Calculated properties

1. an extra Fe atom in amorphous Si3N4, charge 0, mean over cells: r2SCAN (remark: not checked against measurements; a learned potential made the glass; charge or spin leaves the guest in some cells; the guest binds to a flaw of the glass in some cells; an electronic state is unsure; a lower path may be missing) diffusion barrier for 10 Å of travel starting at the global-minimum site 2.93 eV
2. excess Al atom in non-crystalline La2O3, charge +3, mean over cells: HSE06 on r2SCAN geometries (remark: not checked against measurements; a learned potential made the glass; may be too low, as a lower state was found; the glass settles at the lowest site, which raises the barrier; a lower path may be missing; a saddle is unconfirmed) diffusion barrier for 10 Å of travel starting at the global-minimum site 4.49 eV